Relaxed structures from a DFT study of interstitial H near the interface of Al2O3 on Al0.25Ga0.75N(0001)

They can include metastable forms and reference structures, such as a clean host or a free molecule. Learned potentials proposed many of the starting structures, and made any amorphous part.

A periodic cell (Al71Ga56H5N75O79, net moment 1 μB), relaxed in r2SCAN:
286
Lattice="11.4785 0 0 -0.4415 11.47 0 -0.3357 -0.4538 23.5157" pbc="T T T"
N 3.536 0.882 0.02
N 5.599 3.168 0.032
N 2.561 3.985 0.088
N 10.982 4.777 0.081
N 7.876 5.486 0.079
N 0.827 10.061 0.098
N 0.385 1.664 0.192
N 8.755 2.388 0.158
N 4.743 6.285 0.239
N 6.95 8.584 0.189
N 6.564 0.152 0.323
N 1.763 7.064 0.283
N 10.071 7.822 0.322
N 3.973 9.308 0.285
N 9.14 10.908 0.325
Al 5.209 1.448 0.736
Ga 2.208 2.173 0.704
Ga 10.509 2.999 0.739
Ga 7.38 3.711 0.687
Ga 4.338 4.455 0.764
Ga 1.245 5.234 0.783
Ga 9.609 5.977 0.8
Ga 6.573 6.755 0.792
Ga 2.594 10.614 0.766
Ga 10.979 11.325 0.807
Al 8.311 0.707 0.877
Al 3.507 7.557 0.866
Ga 0.377 8.323 0.868
Ga 8.697 9.076 0.893
Al 5.694 9.825 0.867
N 5.187 1.387 2.673
N 2.168 2.161 2.686
N 10.531 2.962 2.697
N 7.409 3.717 2.684
N 4.326 4.479 2.724
N 1.253 5.292 2.745
N 6.539 6.791 2.744
N 3.408 7.549 2.747
N 2.567 10.663 2.724
N 10.962 11.363 2.749
N 8.255 0.673 2.757
N 9.629 6.001 2.759
N 0.407 8.292 2.803
N 8.74 9.08 2.812
N 5.676 9.884 2.752
Al 6.516 0.176 3.337
Al 3.455 0.928 3.33
Ga 0.38 1.691 3.343
Ga 8.749 2.467 3.343
Ga 5.65 3.187 3.318
Ga 2.558 3.966 3.335
Ga 3.882 9.355 3.347
Ga 10.965 4.736 3.372
Ga 7.848 5.493 3.352
Ga 4.765 6.273 3.35
Al 1.693 7.029 3.376
Ga 10.079 7.794 3.379
Ga 6.967 8.572 3.405
Ga 0.821 10.105 3.39
Ga 9.176 10.881 3.386
N 6.522 0.174 5.236
N 3.408 0.893 5.247
N 0.316 1.718 5.303
N 8.785 2.472 5.304
N 5.646 3.211 5.274
N 2.545 3.971 5.289
N 10.93 4.7 5.334
N 7.814 5.539 5.307
N 4.798 6.308 5.308
N 1.668 7.027 5.273
N 10.037 7.832 5.328
N 3.843 9.38 5.297
N 0.83 10.12 5.336
N 9.175 10.832 5.339
N 6.992 8.556 5.355
Ga -0.086 -0.087 5.945
Ga 8.286 0.675 5.912
Ga 5.178 1.427 5.893
Ga 2.1 2.188 5.935
Al 10.505 2.953 5.936
Ga 7.416 3.73 5.908
Ga 4.319 4.502 5.883
Ga 1.223 5.249 5.943
Ga 9.607 6.02 5.91
Al 6.531 6.8 5.904
Ga 3.431 7.575 5.912
Ga 0.349 8.32 5.927
Al 8.736 9.079 5.922
Ga 5.635 9.863 5.907
Al 2.554 10.627 5.914
N 5.155 1.448 7.843
N 10.486 2.902 7.848
N 4.259 4.497 7.825
N 6.523 6.805 7.793
N 8.746 9.093 7.817
N 2.565 10.606 7.812
N -0.062 -0.052 7.902
N 8.276 0.703 7.869
N 2.051 2.229 7.916
N 7.427 3.701 7.862
N 1.241 5.227 7.919
N 9.609 6.013 7.852
N 3.426 7.621 7.867
N 0.341 8.314 7.876
N 5.577 9.874 7.855
Al 8.732 2.447 8.444
Ga 5.615 3.24 8.432
Ga 4.748 6.296 8.413
Ga 6.953 8.617 8.429
Ga 6.493 0.191 8.489
Ga 3.392 0.92 8.492
Al 0.32 1.688 8.522
Al 2.562 3.974 8.469
Ga 10.895 4.721 8.488
Ga 7.833 5.524 8.458
Ga 1.669 7.054 8.5
Ga 10.052 7.792 8.498
Al 3.849 9.378 8.464
Ga 0.805 10.095 8.516
Ga 9.187 10.882 8.474
N 8.738 2.466 10.327
N 4.746 6.277 10.338
N 5.573 3.283 10.371
N 2.626 3.993 10.382
N 7.795 5.542 10.407
N 10.049 7.764 10.447
N 6.918 8.699 10.363
N 3.839 9.418 10.365
N 9.199 10.882 10.414
N 6.44 0.206 10.45
N 3.36 0.892 10.46
N 0.28 1.687 10.474
N 10.848 4.701 10.456
N 1.67 7.037 10.478
N 0.845 10.053 10.477
Ga 7.376 3.724 10.902
Ga 1.201 5.211 10.876
Ga 6.484 6.868 10.945
Ga 8.262 0.677 11.041
Ga 5.111 1.521 11.02
Ga 2.074 2.227 11.015
Al 10.417 2.933 11.001
Al 4.349 4.566 10.998
Ga 3.473 7.601 10.966
Ga 8.728 9.111 10.975
Al 5.579 9.91 10.982
Ga -0.08 -0.189 11.148
Ga 0.322 8.276 11.143
Al 2.538 10.61 11.102
Ga 9.518 6.018 11.173
H 8.301 0.641 12.567
O 7.282 3.407 12.738
O 1.067 5.005 12.712
O 6.556 7.34 12.713
O 5.317 9.907 12.726
O 4.714 2.038 12.836
O 10.346 2.999 12.821
O 4.65 4.758 12.783
O 3.826 7.49 12.775
O 9.016 8.973 12.799
O 1.882 2.424 12.93
O -0.262 10.663 12.927
O 2.568 10.829 12.905
O 8.965 6.13 13.006
O 0.207 7.907 13.046
Al 0.501 3.491 13.525
Al 8.111 7.666 13.542
Al 5.641 3.404 13.64
Al 8.7 2.904 13.734
Al 5.289 8.283 13.69
Al 3.926 6.057 13.815
Al 0.789 6.396 13.781
Al 4.139 10.711 13.819
Al 10.518 9.2 13.92
Al 3.302 2.143 13.978
Al 1.506 -0.263 14.148
O 8.56 1.3 14.535
O 0.24 0.944 14.737
O -0.431 5.566 14.683
O 2.35 6.191 14.668
O 6.916 8.558 14.748
O 5.404 0.438 14.822
Al 9.28 5.753 14.81
O 4.111 3.457 14.913
O 5.066 6.778 14.908
O 4.207 9.296 14.858
O 2.942 0.746 15.041
O 9.014 3.984 15.046
O 9.498 7.667 14.998
Al 10.03 0.47 15.123
O 6.662 2.935 15.073
O 9.419 10.217 15.071
O 0.761 3.488 15.249
O 0.695 9.766 15.163
Al 6.94 1.102 15.402
O 7.479 5.854 15.546
Al 7.969 9.54 15.82
Al 6.466 7.24 16.007
Al 0.383 2.037 16.209
Al 7.463 4.141 16.191
Al -0.162 4.805 16.326
O 7.187 11.015 16.332
Al 4.398 0.779 16.412
Al 2.304 6.374 16.448
O 10.225 1.327 16.631
Al 3.991 9.031 16.551
Al 4.273 3.812 16.665
O 2.453 8.139 16.732
O 9.699 5.726 16.85
Al 0.963 9.203 16.803
Al 9.605 7.51 16.946
O 6.077 1.348 17.025
O 0.724 6.12 17.005
O 7.941 8.203 17.003
O 5.895 4.371 17.245
O 5.273 7.945 17.214
O 3.7 2.239 17.324
O 3.279 5.171 17.284
O 10.79 8.809 17.322
O 3.925 10.652 17.302
O -0.181 3.378 17.479
O 8.474 3.7 17.654
H 1.394 1.487 17.805
Al 7.114 0.275 17.877
Al 9.579 2.366 17.904
O 1.571 9.853 18.416
O 8.472 1.047 18.57
Al 9.105 5.221 18.574
O 1.481 1.553 18.888
O 9.746 7.135 18.895
Al 5.089 7.574 18.94
Al 10.291 9.194 19.026
Al 3.356 2.266 19.125
Al 5.932 4.539 19.053
O 5.922 10.671 19.058
O 8.703 10.012 19.214
Al 4.13 10.523 19.227
Al 0.371 3.216 19.288
O 2.198 3.731 19.282
Al 2.956 5.309 19.251
O 4.694 5.909 19.309
O 3.756 8.712 19.27
O -0.622 10.924 19.256
Al 1.537 -0.163 19.37
O 10.447 2.089 19.444
O 1.724 6.605 19.374
O 10.693 4.803 19.475
O 3.506 0.44 19.557
Al 9.821 0.39 19.55
O 4.914 3.171 19.609
O 7.557 5.116 19.585
Al 1.966 8.377 19.554
Al -0.142 6.543 19.659
Al 7.131 9.588 19.712
O 6.517 7.996 19.8
O 0.153 8.428 19.98
O 0.555 3.431 21.199
O 3.065 5.091 21.224
O 1.199 11.05 21.155
O 9.307 0.511 21.288
O 6.749 1.948 21.257
O 3.405 2.196 21.331
O 4.066 10.469 21.256
O 10.852 6.261 21.436
O 2.083 8.544 21.381
Al 5.299 2.858 21.463
O 8.946 3.754 21.471
O 5.831 4.683 21.472
Al 7.62 5.041 21.529
O 7.256 9.662 21.487
Al 3.273 0.33 21.577
Al 10.624 4.427 21.644
O 8.043 6.832 21.608
O 4.86 7.539 21.613
O 10.043 9.168 21.633
Al 2.249 3.577 21.703
Al 0.499 9.441 21.692
Al 8.371 2.024 21.778
Al 6.651 7.982 21.755
Al 4.503 5.806 21.895
Al 3.703 8.88 21.943
Al 9.662 7.424 22.007
Al 8.769 10.377 22.02
H 0.043 1.193 22.686
H 6.248 -0.324 22.812
H 1.403 6.638 22.778

A periodic cell (Al71Ga56H5N75O79, charge +1), relaxed in HSE06:
286
Lattice="11.4785 0 0 -0.4415 11.47 0 -0.3357 -0.4538 23.5157" pbc="T T T"
N 3.496 0.903 0.001
N 5.589 3.19 0.038
N 2.55 3.991 0.094
N 10.973 4.796 0.141
N 7.872 5.502 0.088
N 0.808 10.096 0.068
N 0.366 1.685 0.211
N 8.752 2.404 0.182
N 4.718 6.3 0.21
N 6.927 8.6 0.188
N 3.955 9.343 0.247
N 6.545 0.173 0.321
N 1.748 7.086 0.282
N 10.055 7.848 0.332
N 9.121 10.925 0.33
Al 5.184 1.46 0.731
Ga 2.183 2.185 0.735
Ga 7.38 3.727 0.711
Ga 10.497 3.008 0.784
Ga 4.326 4.479 0.774
Ga 1.247 5.259 0.812
Ga 9.593 6.01 0.833
Ga 6.552 6.77 0.788
Ga 2.57 10.629 0.763
Ga 10.96 11.341 0.817
Al 8.294 0.721 0.895
Al 3.496 7.586 0.852
Ga 0.367 8.356 0.864
Ga 8.675 9.096 0.904
Al 5.673 9.843 0.865
N 5.172 1.4 2.667
N 2.157 2.174 2.701
N 10.522 2.974 2.725
N 7.4 3.729 2.694
N 4.318 4.493 2.724
N 6.526 6.801 2.738
N 3.402 7.567 2.735
N 5.661 9.895 2.748
N 2.555 10.676 2.718
N 8.244 0.685 2.768
N 1.25 5.304 2.759
N 9.619 6.017 2.778
N 0.398 8.31 2.799
N 8.727 9.092 2.818
N 10.95 11.373 2.756
Al 6.503 0.186 3.341
Al 3.445 0.935 3.34
Ga 5.639 3.198 3.326
Ga 0.369 1.698 3.365
Ga 8.738 2.477 3.364
Ga 2.554 3.978 3.354
Ga 10.959 4.751 3.393
Ga 7.835 5.508 3.366
Ga 4.755 6.289 3.355
Al 1.688 7.048 3.381
Ga 10.072 7.812 3.391
Ga 6.954 8.582 3.409
Ga 3.87 9.371 3.352
Ga 0.812 10.119 3.402
Ga 9.165 10.89 3.4
N 6.517 0.181 5.24
N 3.403 0.899 5.254
N 0.313 1.722 5.318
N 8.78 2.478 5.318
N 5.641 3.216 5.279
N 2.544 3.977 5.301
N 10.929 4.708 5.347
N 7.809 5.545 5.315
N 4.792 6.315 5.311
N 1.666 7.036 5.277
N 10.035 7.84 5.338
N 3.838 9.388 5.3
N 0.826 10.128 5.344
N 9.171 10.839 5.349
N 6.985 8.563 5.358
Ga 8.282 0.681 5.924
Ga 5.174 1.431 5.902
Ga 2.096 2.193 5.949
Al 10.502 2.958 5.948
Ga 7.411 3.735 5.92
Ga 4.318 4.508 5.895
Ga 9.603 6.028 5.923
Al 6.526 6.806 5.913
Ga 3.429 7.583 5.92
Ga 0.348 8.328 5.938
Al 8.732 9.085 5.932
Ga 5.629 9.87 5.915
Al 2.551 10.633 5.925
Ga 11.389 -0.082 5.962
Ga 1.223 5.255 5.954
N 4.263 4.496 7.835
N 6.524 6.805 7.801
N 8.747 9.096 7.826
N 2.565 10.607 7.824
N -0.06 -0.053 7.918
N 8.278 0.705 7.881
N 5.155 1.448 7.852
N 2.054 2.228 7.925
N 10.491 2.904 7.858
N 7.427 3.701 7.871
N 1.246 5.227 7.929
N 9.612 6.012 7.862
N 3.429 7.622 7.875
N 0.345 8.316 7.886
N 5.579 9.876 7.862
Ga 5.617 3.237 8.443
Ga 4.751 6.295 8.422
Ga 6.955 8.616 8.433
Ga 6.494 0.192 8.496
Ga 3.392 0.92 8.505
Al 0.323 1.688 8.536
Al 8.738 2.449 8.453
Al 2.566 3.971 8.479
Ga 10.9 4.719 8.498
Ga 7.835 5.523 8.464
Ga 1.674 7.053 8.507
Ga 10.054 7.793 8.501
Al 3.851 9.379 8.471
Ga 0.808 10.095 8.532
Ga 9.19 10.885 8.488
N 8.755 2.47 10.337
N 4.756 6.27 10.348
N 5.585 3.272 10.384
N 2.637 3.981 10.393
N 7.8 5.535 10.413
N 10.055 7.758 10.45
N 6.928 8.693 10.368
N 3.843 9.415 10.373
N 9.207 10.879 10.431
N 6.448 0.203 10.459
N 3.362 0.89 10.476
N 0.29 1.68 10.489
N 10.86 4.697 10.468
N 1.682 7.026 10.485
N 0.85 10.045 10.498
Ga 7.387 3.717 10.913
Ga 1.216 5.199 10.882
Ga 8.273 0.682 11.039
Ga 5.115 1.512 11.025
Ga 2.076 2.224 11.043
Al 10.436 2.93 11.02
Al 4.362 4.556 11.002
Ga 6.495 6.863 10.951
Ga 3.483 7.595 10.967
Ga 8.738 9.105 10.983
Al 5.588 9.904 10.976
Ga 0.331 8.259 11.141
Al 2.545 10.608 11.115
Ga -0.071 -0.19 11.162
Ga 9.526 6.01 11.164
H 8.314 0.689 12.574
O 1.111 4.978 12.717
O 6.584 7.331 12.722
O 5.336 9.892 12.722
O 10.375 2.978 12.849
O 7.3 3.379 12.751
O 4.672 4.73 12.795
O 3.856 7.48 12.776
O 9.048 8.956 12.807
O 4.725 2.007 12.855
O 2.589 10.834 12.931
O 1.875 2.406 12.972
O 8.982 6.109 13.003
O 0.223 7.875 13.05
O -0.249 10.687 12.959
Al 8.142 7.648 13.544
Al 5.662 3.37 13.642
Al 0.506 3.512 13.599
Al 8.724 2.865 13.732
Al 5.316 8.273 13.685
Al 3.963 6.048 13.802
Al 0.812 6.365 13.776
Al 4.173 10.698 13.813
Al 10.55 9.189 13.919
Al 3.31 2.122 13.986
Al 1.09 11.169 14.178
O 8.604 1.273 14.559
O -0.398 5.432 14.632
O 2.384 6.145 14.655
O 5.469 0.397 14.829
Al 9.304 5.712 14.787
O 6.941 8.552 14.75
O 0.308 0.845 14.916
O 4.13 3.422 14.932
O 5.084 6.77 14.916
O 4.237 9.288 14.858
O 9.013 3.954 15.049
O 9.541 7.61 14.984
O 2.999 0.739 15.087
O 6.676 2.91 15.09
O 0.723 9.687 15.138
O 9.438 10.184 15.091
Al 10.062 0.436 15.179
O 0.788 3.377 15.336
Al 6.989 1.087 15.416
O 7.499 5.84 15.562
Al 7.974 9.541 15.829
Al 6.49 7.233 16.003
Al 7.488 4.127 16.187
Al -0.145 4.759 16.317
Al 4.47 0.735 16.38
Al 0.381 1.953 16.37
Al 2.342 6.319 16.425
O 7.244 11.025 16.388
Al 4.012 8.998 16.541
O 10.2 1.315 16.687
Al 4.311 3.784 16.661
O 2.494 8.076 16.71
O 9.731 5.705 16.828
Al 0.977 9.1 16.764
O 0.75 6.095 16.938
Al 9.613 7.485 16.89
O 6.105 1.334 17.035
O 7.96 8.189 16.986
O 5.292 7.929 17.225
O 5.908 4.362 17.256
O 3.254 5.085 17.319
O 10.797 8.764 17.291
O 3.926 10.629 17.295
H 2.295 1.432 17.439
O 3.746 2.206 17.363
O -0.185 3.378 17.518
O 1.401 1.077 17.652
O 8.488 3.708 17.676
Al 7.151 0.298 17.92
Al 9.599 2.379 17.945
O 1.571 9.76 18.366
Al 9.09 5.262 18.549
O 8.486 1.102 18.654
O 9.716 7.139 18.871
Al 5.068 7.576 18.951
Al 10.259 9.173 18.973
Al 1.513 -0.153 19.089
Al 5.96 4.586 19.053
O 5.88 10.716 19.077
O -0.637 10.908 19.143
Al 3.556 2.301 19.203
O 2.158 3.507 19.243
Al 2.92 5.222 19.233
O 8.679 10.025 19.23
Al 4.055 10.54 19.192
Al 0.277 3.388 19.323
O 4.668 5.901 19.302
O 3.732 8.707 19.27
O 3.308 0.507 19.403
O 10.617 2.025 19.428
O 10.661 4.851 19.44
O 1.685 6.543 19.385
Al 1.937 8.342 19.541
Al 9.847 0.373 19.56
O 5.007 3.194 19.646
O 7.567 5.149 19.592
Al -0.191 6.57 19.683
Al 7.093 9.623 19.729
O 6.487 8.028 19.812
O 0.115 8.417 19.959
O 1.561 -0.36 21.009
O 0.546 3.552 21.2
O 3.081 5.016 21.155
O 3.948 10.538 21.155
O 9.334 0.532 21.296
O 6.77 1.963 21.291
O 3.415 2.184 21.287
O 10.799 6.271 21.447
O 2.041 8.583 21.354
Al 5.352 2.891 21.541
O 8.962 3.77 21.485
O 5.839 4.715 21.486
Al 7.626 5.069 21.549
O 7.226 9.694 21.498
Al 3.148 0.346 21.573
O 8.02 6.863 21.617
O 4.82 7.564 21.596
O 10.023 9.195 21.624
Al 0.463 9.504 21.64
Al 2.24 3.558 21.732
Al 8.386 2.035 21.811
Al 10.605 4.468 21.763
Al 6.624 8.005 21.763
Al 4.481 5.82 21.863
Al 3.665 8.924 21.898
Al 9.633 7.46 22.023
Al 8.749 10.396 22.028
H 0.011 1.209 22.708
H 6.253 -0.296 22.813
H 1.38 6.661 22.779

A periodic cell (Al71Ga56H5N75O79, net moment 1 μB), relaxed in HSE06:
286
Lattice="11.4785 0 0 -0.4415 11.47 0 -0.3357 -0.4538 23.5157" pbc="T T T"
N 3.515 0.9 0.011
N 5.604 3.187 0.055
N 2.563 3.991 0.099
N 10.98 4.793 0.12
N 7.876 5.499 0.093
N 0.818 10.084 0.088
N 0.378 1.679 0.209
N 8.758 2.402 0.184
N 4.73 6.298 0.223
N 6.938 8.595 0.194
N 6.555 0.168 0.326
N 1.756 7.081 0.287
N 10.064 7.839 0.331
N 3.963 9.336 0.258
N 9.129 10.919 0.338
Al 5.195 1.461 0.732
Ga 2.201 2.182 0.723
Ga 7.383 3.724 0.706
Ga 10.509 3.009 0.766
Ga 4.338 4.472 0.771
Ga 1.252 5.25 0.795
Ga 9.604 5.998 0.818
Ga 6.561 6.766 0.789
Ga 2.582 10.632 0.759
Ga 10.972 11.337 0.813
Al 8.303 0.719 0.892
Al 3.503 7.58 0.855
Ga 0.375 8.347 0.865
Ga 8.686 9.088 0.902
Al 5.681 9.839 0.863
N 5.182 1.397 2.675
N 2.166 2.171 2.7
N 10.532 2.971 2.718
N 7.41 3.727 2.7
N 4.327 4.491 2.73
N 6.535 6.8 2.744
N 3.41 7.564 2.741
N 2.564 10.673 2.722
N 8.253 0.683 2.77
N 1.257 5.301 2.754
N 9.628 6.013 2.773
N 0.406 8.305 2.804
N 8.736 9.088 2.82
N 5.671 9.893 2.751
N 10.959 11.371 2.757
Al 6.512 0.184 3.34
Al 3.453 0.934 3.336
Ga 5.649 3.196 3.322
Ga 2.561 3.976 3.345
Ga 3.878 9.37 3.348
Ga 0.379 1.697 3.356
Ga 8.749 2.476 3.357
Ga 10.967 4.748 3.383
Ga 7.845 5.505 3.361
Ga 4.763 6.286 3.353
Al 1.695 7.043 3.376
Ga 10.08 7.806 3.386
Ga 6.963 8.58 3.406
Ga 0.821 10.116 3.396
Ga 9.174 10.888 3.394
N 6.525 0.179 5.241
N 3.411 0.898 5.254
N 0.32 1.721 5.314
N 8.789 2.477 5.316
N 5.649 3.215 5.28
N 2.55 3.976 5.298
N 10.936 4.707 5.343
N 7.817 5.545 5.315
N 4.8 6.315 5.312
N 1.673 7.034 5.276
N 10.042 7.838 5.336
N 3.846 9.387 5.299
N 0.833 10.126 5.343
N 9.178 10.837 5.347
N 6.993 8.562 5.358
Ga 8.29 0.679 5.92
Ga 5.181 1.43 5.898
Ga 2.103 2.192 5.943
Al 10.51 2.957 5.943
Ga 7.419 3.734 5.915
Ga 4.325 4.507 5.889
Ga 1.23 5.254 5.949
Ga 9.611 6.026 5.919
Al 6.535 6.805 5.909
Ga 3.436 7.583 5.915
Ga 0.355 8.327 5.933
Al 8.74 9.083 5.928
Ga 5.637 9.869 5.912
Al 2.558 10.632 5.92
Ga -0.082 -0.082 5.957
N 5.16 1.448 7.849
N 4.269 4.497 7.83
N 6.532 6.805 7.799
N 8.754 9.093 7.823
N 2.572 10.609 7.821
N -0.054 -0.053 7.914
N 8.283 0.704 7.879
N 2.059 2.228 7.921
N 10.498 2.904 7.855
N 7.434 3.701 7.868
N 1.252 5.228 7.925
N 9.619 6.012 7.86
N 3.435 7.624 7.871
N 0.351 8.316 7.882
N 5.586 9.876 7.861
Al 8.744 2.449 8.448
Ga 5.622 3.237 8.437
Ga 4.757 6.296 8.415
Ga 6.962 8.617 8.432
Ga 6.498 0.194 8.496
Ga 3.397 0.922 8.504
Al 0.329 1.688 8.533
Al 2.571 3.972 8.474
Ga 10.907 4.719 8.496
Ga 7.843 5.523 8.462
Ga 1.68 7.056 8.504
Ga 10.062 7.792 8.502
Al 3.858 9.381 8.469
Ga 0.816 10.094 8.526
Ga 9.196 10.881 8.483
N 8.76 2.471 10.331
N 4.762 6.274 10.339
N 5.587 3.274 10.376
N 2.642 3.984 10.384
N 7.809 5.536 10.411
N 6.933 8.695 10.368
N 3.85 9.419 10.372
N 9.21 10.873 10.425
N 6.449 0.208 10.458
N 3.362 0.894 10.474
N 0.293 1.679 10.484
N 10.87 4.698 10.465
N 1.689 7.033 10.479
N 10.063 7.757 10.451
N 0.859 10.044 10.489
Ga 7.389 3.718 10.907
Ga 1.225 5.205 10.879
Ga 6.5 6.863 10.949
Ga 8.278 0.681 11.031
Ga 5.113 1.518 11.031
Ga 2.077 2.232 11.049
Al 10.441 2.932 11.017
Al 4.365 4.561 10.995
Ga 3.491 7.598 10.968
Ga 8.742 9.101 10.991
Al 5.593 9.908 10.98
Ga 0.338 8.262 11.147
Al 2.55 10.612 11.114
Ga -0.068 -0.195 11.152
Ga 9.535 6.007 11.171
H 8.328 0.675 12.562
O 7.29 3.375 12.738
O 1.136 4.999 12.709
O 6.596 7.326 12.717
O 5.342 9.897 12.725
O 10.366 2.995 12.838
O 4.679 4.748 12.777
O 3.87 7.484 12.772
O 9.05 8.935 12.811
O 4.704 2.026 12.851
O -0.247 10.651 12.934
O 2.589 10.836 12.928
O 1.866 2.433 12.962
O 9.003 6.095 13.011
O 0.232 7.874 13.054
Al 5.651 3.383 13.639
Al 0.485 3.554 13.609
Al 8.152 7.622 13.554
Al 8.714 2.868 13.72
Al 5.331 8.271 13.69
Al 3.965 6.051 13.805
Al 0.819 6.368 13.787
Al 4.172 10.698 13.82
Al 10.55 9.17 13.933
Al 3.289 2.155 13.997
Al 1.065 11.178 14.15
O 8.583 1.266 14.527
O -0.375 5.372 14.61
O 2.388 6.184 14.658
O 6.96 8.535 14.747
O 5.446 0.423 14.824
O 0.268 0.88 14.82
Al 9.332 5.697 14.815
O 4.125 3.473 14.907
O 5.099 6.768 14.909
O 4.252 9.287 14.859
O 9.006 3.94 15.039
O 9.587 7.604 14.992
Al 10.047 0.443 15.146
O 2.97 0.757 15.089
O 6.665 2.915 15.079
O 9.443 10.185 15.079
O 0.72 9.726 15.154
O 0.827 3.372 15.331
Al 6.986 1.086 15.401
O 7.516 5.843 15.541
Al 7.997 9.517 15.828
Al 6.501 7.225 16.009
Al 7.488 4.13 16.181
Al 0.389 1.937 16.334
Al -0.103 4.726 16.336
O 7.228 10.993 16.348
Al 4.494 0.789 16.404
Al 2.338 6.376 16.431
Al 4.015 9.024 16.549
O 10.185 1.328 16.644
Al 4.31 3.834 16.649
O 2.477 8.135 16.724
H 2.128 0.62 16.784
O 9.757 5.667 16.798
Al 0.978 9.199 16.81
O 0.745 6.107 16.914
Al 9.649 7.459 16.934
O 6.141 1.334 17.024
O 7.982 8.164 16.982
O 5.921 4.394 17.242
O 5.297 7.941 17.216
O 3.784 2.256 17.314
O 3.283 5.159 17.291
O 10.801 8.787 17.315
O 3.93 10.659 17.28
O 1.384 0.812 17.37
O -0.13 3.317 17.526
O 8.492 3.7 17.661
Al 7.149 0.251 17.89
Al 9.581 2.36 17.93
O 1.555 9.837 18.424
O 8.475 1.052 18.611
Al 9.126 5.219 18.564
O 9.737 7.054 18.84
Al 5.074 7.584 18.945
Al 10.318 9.258 18.986
Al 3.484 2.307 19.118
Al 5.956 4.572 19.051
O 5.897 10.673 19.056
Al 1.501 0.03 19.156
O 2.199 3.615 19.227
Al 2.933 5.273 19.236
O 8.698 10.003 19.237
Al 4.071 10.543 19.2
O -0.64 10.967 19.209
O 4.683 5.912 19.307
O 3.739 8.717 19.257
O 3.415 0.514 19.429
Al 0.348 3.248 19.357
O 1.698 6.588 19.357
O 10.474 2.077 19.464
O 10.709 4.796 19.462
Al 1.931 8.389 19.54
Al 9.819 0.395 19.584
O 4.974 3.194 19.619
O 7.576 5.117 19.594
Al -0.169 6.545 19.668
Al 7.114 9.6 19.728
O 6.498 8.01 19.812
O 0.103 8.415 19.965
O 1.171 11.062 21.069
O 0.567 3.518 21.227
O 3.071 5.051 21.181
O 3.981 10.519 21.179
O 9.301 0.521 21.312
O 6.764 1.972 21.289
O 3.469 2.204 21.344
O 10.81 6.268 21.437
O 2.05 8.546 21.364
Al 5.32 2.877 21.504
O 8.958 3.769 21.497
O 5.834 4.707 21.486
Al 7.624 5.056 21.539
O 7.237 9.677 21.499
Al 3.179 0.358 21.55
O 8.029 6.851 21.619
O 4.832 7.561 21.608
O 10.034 9.19 21.649
Al 2.264 3.55 21.72
Al 10.618 4.457 21.707
Al 0.486 9.492 21.657
Al 8.379 2.04 21.809
Al 6.631 7.993 21.763
Al 4.486 5.818 21.872
Al 3.67 8.916 21.905
Al 9.646 7.451 22.017
Al 8.754 10.384 22.034
H 0.041 1.205 22.704
H 6.253 -0.301 22.818
H 1.396 6.66 22.783
